First-principles data

| formula | symmetry | system | functional | remark | result |
|---|---|---|---|---|---|
| hydroxylated (001) face of monoclinic-phase ZrO$_2$ with bridge-bonded OH at an areal density of 7.5 nm⁻² | - | loss peak (mostly the bend of OH bonded to two Zr) in the infrared difference spectrum (after less before, reacting groups only, field normal to the surface, 20 cm-1 line width) of the step O-H* + HfCl4 → O-HfCl3* + HCl, computational cell 1.1 nm² in area | r2SCAN+rVV10 | not checked against measurements; the product may have lower forms | infrared intensity lost (per cell, as that of one line of the same height) 4.0 km/mol |
| reaction SiH$_3$CH$_3$* → CH$_3$* + SiH$_3$* on Si-terminated Mo$_3$Si(110) whose surface already holds 3.7 PF$_3$ per nm² | - | slab area 1.35 × 10⁻¹⁴ cm² per cell | harmonic transition-state theory on RPBE//rev-vdW-DF2 | the layer rearranges into a higher form than its reference, and a lower one may exist; the reactant is unbound in this method, so this means little | log10 of the forward rate constant in s⁻¹ (200 °C) -1.4; log10 of the forward rate constant in s⁻¹ (300 °C) 1.0; log10 of the forward rate constant in s⁻¹ (400 °C) 2.8 |
| bimolecular metathesis of gaseous Si(CH$_3$)$_3$(N(CH$_3$)$_2$) and SiCl(CH$_3$)$_3$ to gaseous SiCl(CH$_3$)$_2$(N(CH$_3$)$_2$) and Si(CH$_3$)$_4$ | - | - | PBE0-D3(BJ)//ωB97X-D3(BJ) | not checked against measurements | transition-state enthalpy at 298 K (relative to the separated reactants, singlet path, step 2 of 2) 195.8 kJ/mol |
| amorphous InZnO_x (In/Zn = 1/5) | - | O atom (bonded to 4 Zn; 3.97 Å from the defect) at interstitial H (charge +1; as a hydroxyl; nearest metals Zn at 2.4 Å, Zn at 2.4 Å, Zn at 2.6 Å, Zn at 2.6 Å and In at 2.7 Å) | HSE06 on r2SCAN geometries | such values missed their lab check; a learned potential made the glass | quadrupole coupling C_Q of ¹⁷O 1.58 MHz |
| amorphous InZnO_x (In/Zn = 2/1) | - | In atom (bonded to 6 O; 3.82 Å from the defect) at an O vacancy (charge +2; the missing O was bonded to 3 In and 1 Zn; nearest metals In at 2.0 Å, Zn at 2.4 Å, In at 2.5 Å, In at 2.6 Å and Zn at 3.2 Å) | LAK on r2SCAN geometries | such values missed their lab check, which had only other elements; a learned potential made the glass | quadrupole coupling C_Q of ¹¹⁵In -181 MHz |
| polar orthorhombic (Pca21) ZrO2 with Ti on 12.5% of the cation sites | - | clamped to the polar phase's (111) plane at 0% biaxial strain, in its own lowest orientation, one quasi-random Zr28Ti4O64 cell | r2SCAN+rVV10 | - | mean Bader charge of Ti 2.36 e; mean Bader charge of Zr 2.69 e; mean Bader charge of O -1.32 e |
| SiH2I2 adsorbed on hydroxylated β-Ga2O3(010), with 5.8 terminal OH and 5.8 bridging OH per nm² | - | coverage 0.73 per nm², intact | ωB97M-V//r2SCAN+rVV10 | not checked against measurements; at best metastable, as a reacted form is lower in r2SCAN+rVV10 | adsorption energy (negative if bound) -0.73 eV |
| cubic gallium(III) phosphide | - | substitutional Os impurity at the Ga site ($\mathrm{Os_{Ga}}$), charge 0, spin 1/2, about C3v symmetry, nucleus: Os with 4 P at 2.27 to 2.30 Å, part of the defect and with the most spin | DFT-HSE06 | transition-metal guests' couplings missed their lab check; the orbital term is left out, and may be large; the isotropic part lacks core polarization; in a test radical the isotropic part was over 25% off the all-electron value | axial ¹⁸⁹Os hyperfine coupling b (A∥ = a + 2b) 92.6 MHz |
| diamond cubic silicon | - | Ni–Sn defect pair ($\mathrm{Ni_{i}}$–$\mathrm{Sn_{Si}}$), overall spin moment 1 μB when the defect charge is +1, 0 μB when it is 0 | HSE06 + one-dimensional multiphonon theory | the pair isn't bound at some charges; from an extrapolated curve; such values missed their lab check badly, and real capture can be far faster | direct multiphonon capture cross-section at 300 K (hole capture at charge 0) 1.4e-14 cm²; direct multiphonon capture cross-section at 150 K (hole capture at charge 0) 1.7e-14 cm²; direct multiphonon capture cross-section at 450 K (hole capture at charge 0) 1.1e-14 cm²; direct multiphonon capture coefficient at 300 K (hole capture at charge 0) 2.1e-07 cm³/s; activation energy of the capture cross-section near 300 K (hole capture at charge 0) -0.01 eV |
| a regular Al-O bond near the interface of orthorhombic HfO2(100) on amorphous Al2O3 | - | 1.1 Å into the amorphous Al2O3 from interface 1, total charge 0, reaction: Al-O + H2 → Al-H + H-O | r2SCAN+rVV10 | one path at one site in one model; may include a change elsewhere in the stack; not checked against measurements | forward barrier 0.67 eV; reverse barrier 0.44 eV; reaction energy (final less initial state) 0.23 eV |
| Sn at the Σ5 symmetric tilt grain boundary on the (310) plane with [001] tilt axis in fcc Ir | - | solute coverage of one atom per 0.94 nm² | DFT-PBEsol | only its sign in r2SCAN was checked against measurements | Rice-Wang change in the work of separation per solute atom (negative if embrittling) (solute left where the cleavage finds it) -1.17 eV |
| gaseous Ir(C5Me5) | - | name: (pentamethylcyclopentadienyl)iridium | G0W0@ωB97X-D3(BJ)//ωB97X-D3(BJ) | not checked against measurements; a ground state's spin is unsure | binding energy of occupied level 13 (counted from the highest, with levels of like energy grouped) 12.1 eV; binding energy of occupied level 14 (counted from the highest, with levels of like energy grouped) 13.0 eV; binding energy of occupied level 15 (counted from the highest, with levels of like energy grouped) 13.3 eV; binding energy of occupied level 16 (counted from the highest, with levels of like energy grouped) 14.0 eV; binding energy of occupied level 17 (counted from the highest, with levels of like energy grouped) 14.6 eV; binding energy of occupied level 18 (counted from the highest, with levels of like energy grouped) 14.7 eV |
| detachment of the acac ligand from Al(C$_2$H$_5$)(acac)* on NiAl(100) (Al-terminated) | - | acac: acetylacetonate | optB88-vdW//rev-vdW-DF2 | this method puts whole depositions too far uphill | reaction energy (each species adsorbed separately) 0.10 eV |
| Co–acac bond scission Co(acac)* → Co* + acac* on the Co/Si-terminated (110) surface of CoSi$_2$ | - | acac: acetylacetonate | optB88-vdW//rev-vdW-DF2 | this method puts whole depositions too far uphill | reaction energy (each species adsorbed separately) -0.75 eV |
| Ti2AlN | P63/mmc | Be migration by the vacancy mechanism, on Al's site, paired with a vacancy of Al | PBEsol on r2SCAN geometries | not checked against measurements; activation energies built on it missed their lab check | migration barrier (within the (001) plane) 0.79 eV; top of the highest hop in which the guest moves (above the lowest guest-vacancy pair) 0.73 eV |
| ZrO$_2$:(Ga,V) in the polar Pca2₁ phase, on 9.38% and 9.38% of cation sites respectively | - | fully relaxed, single Zr$_{26}$Ga$_3$V$_3$O$_{64}$ SQS | DFT-PBEsol | - | mean static permittivity (at fixed strain) 35.3; static permittivity along the long axis a (at fixed strain) 29.7; static permittivity along b (at fixed strain) 36.6; static permittivity along the polar axis c (at fixed strain) 39.7 |
| hydroxylated α-Al$_2$O$_3$(0001) surface with 15.3 bridging OH groups per nm² | - | C atom (in a molecule with no bond to the surface; bonded to 2 H, N and C; one of 2 alike) of intact adsorbed SiMe3(NEt2), surface coverage 0.73 nm⁻² | HSE06 ΔSCF on r2SCAN+rVV10 geometries | its lab check passed, but had no case like this | core-level C 1s binding energy (from the vacuum level of the adsorbate-free surface, calibrated to one measured line) 290.06 eV |
| bare (11$\bar{2}$0) face of 4H-SiC | - | surface Si atom (bonded to 3 C, and to Cl of the adsorbate; 0.1 Å below the adsorbate-free surface's top heavy atom; Si-C 1.78 to 1.89 Å, Si-adsorbate Cl 2.26 Å) beside intact adsorbed HfCl4, surface coverage 0.93 nm⁻² | HSE06 ΔSCF on r2SCAN+rVV10 geometries | its lab check passed, but had no case like this | core-level Si 2p3/2 binding energy (from the vacuum level of the adsorbate-free surface, calibrated to one measured line) 105.96 eV; core-level Si 2p3/2 binding-energy shift (relative to the substrate's own line) 0.40 eV |
| NH$_2$O⁻ attack on a Si(GeH$_3$)$_3$-GeH$_3$ cluster representing SiGe with Si–Ge bond rupture in aqueous medium | - | explicit solvation by 3 further H2O, 1 mol dm⁻³ etchant, by an associative mechanism | PBE0-D3(BJ)/SMD//B3LYP-D4 | this method missed its lab check | Gibbs energy of the reactant complex relative to the separated reactants (25 °C) 25.6 kJ/mol; Gibbs energy of the first transition state relative to the separated reactants (Si-O forms, 25 °C) 41.7 kJ/mol; Gibbs energy of the first intermediate relative to the separated reactants (adduct, 25 °C) 17.4 kJ/mol; Gibbs energy of the second intermediate relative to the separated reactants (with the bond broken and a new group on the center, 25 °C) 45.5 kJ/mol; Gibbs energy of the third transition state relative to the separated reactants (H transfer, 25 °C) 82.6 kJ/mol; Gibbs energy of the product complex relative to the separated reactants (25 °C) -8.2 kJ/mol |
| amorphous In-Ga-Zn oxide (In:Ga:Zn = 3:1:1) | - | O atom (neighbours Zn at 1.84 Å (which has 3 O), Zn at 1.89 Å (4 O), In at 2.07 Å (5 O); 2.65 Å from the defect) at an O vacancy (charge 0; the missing O was bonded to 3 In and 1 Zn; nearest metals In at 1.8 Å, In at 2.1 Å, Zn at 2.4 Å, In at 2.4 Å and Ga at 2.9 Å) | LAK with a full core hole on r2SCAN geometries | such values missed their lab check; a learned potential made the glass | shift of the onset of the O K-edge absorption (relative to the same atom without the defect) -0.13 eV; shift of the centroid of the O K-edge absorption (relative to the same atom without the defect) 0.03 eV |
| bare Pd(111) following oxygen adsorption, 11.4 × 10¹⁴ cm⁻² O added | - | removal of one surface atom as Pd(g), periodic surface cell, 0.79 nm² in area | r2SCAN+rVV10 | not checked against measurements; a rebuilt layer, which a real surface needn't reach; an upper bound; its electronic state is in doubt; r2SCAN+rVV10's magnetism here may be an artefact | removal energy (at the easiest site found, with any ligands taken from the surface) 4.95 eV |
| zinc and silicon co-doped zinc blende Al$_{0.67}$Sc$_{0.33}$N, 2.08 at.% Zn and 2.08 at.% Si on the cation sublattice | - | fully relaxed, single Al$_{30}$Sc$_{16}$SiZnN$_{48}$ SQS | r2SCAN+rVV10 | - | effective coordination number of Al 4.0; mean bond length of Al 1.909 Å; effective coordination number of Sc 4.0; mean bond length of Sc 2.072 Å; effective coordination number of Zn 4.0; mean bond length of Zn 2.046 Å |
| rutile stannic oxide | - | Ga–Ga defect pair ($\mathrm{Ga_{Sn}}$–$\mathrm{Ga_{Sn}}$), charge -1, spin 1/2, about Cs symmetry, nucleus: Sn with 6 O at 2.06 to 2.09 Å, 4.76 Å from the atom with the most spin, mean of 2 alike | DD-PBE0 on HSE06 geometries | the isotropic part lacks core polarization | isotropic ¹¹⁹Sn hyperfine coupling a 11.0 MHz; axial ¹¹⁹Sn hyperfine coupling b (A∥ = a + 2b) -0.95 MHz |
| gas-phase dissociative ionization e⁻ + TiCl3(dmae) → TiCl2(dmae)⁺ + Cl + 2 e⁻ | - | dmae: 2-dimethylaminoethoxo | B2GP-PLYP-D3(BJ)//ωB97X-D3(BJ) | not checked against measurements | thermochemical threshold energy at 0 K 10.15 eV |